DFT results

We ran r²SCAN on S at the Σ11 (332)[1-10] symmetric tilt grain boundary in fcc Cu (0.83 solute atoms per nm²) (remark: this method missed its lab check) and found that its solute segregation energy from its most stable site in bulk Cu to the most favourable segregation site (negative for exothermic segregation) is -0.68 eV.